First-principles data

hexagonal Zr2N2Se (P63/mmc), at 8 GPa | HSE06 hybrid DFT | lowest zone-center optical phonon frequency (negative if imaginary): 82.57 1/cm
orthorhombic LaAgPt2In2 (Cccm) | PET-OMAD-S (machine-learned potential) (remark: without LO-TO splitting) | maximum zone-center phonon frequency (no LO-TO splitting): 225 1/cm
AuAlO2 (Pna21) | optPBE-vdW | formation enthalpy: -1.91 eV/atom
tetragonal BeZnSnSiP4 (I-4), on the lattice of BeCdSnSiP4 | DFT-LDA | computed minimum direct energy gap: 1.354 eV
TaB (Cmcm), +3% shear strain between [100] and [010] | HSE06 hybrid DFT | density of states within about 0.2 eV of the Fermi energy: 0.184 states/eV per atom | average electron speed at the Fermi level: 7.360 10⁵ m/s | energy relative to the unstrained structure: 8.005 meV atom⁻¹ | τ: 7.686 GPa
rhombohedral Al6Pb5 (R-3c) | HSE06 hybrid DFT | mean atomic volume: 26.8 A^3/atom
tetragonal Cs2TlVSe4 (I-42m), -2.25% uniaxial strain along [110], other dimensions held | MACE-MPA-0+D3(BJ) (machine-learned potential) | lowest zone-center optical phonon frequency (negative if imaginary): 28.48 1/cm
Zn2Mg3Te5 (I-4m2) | DFT (PBEsol) (remark: without LO-TO splitting) | maximum zone-center phonon frequency (no LO-TO splitting): 295 1/cm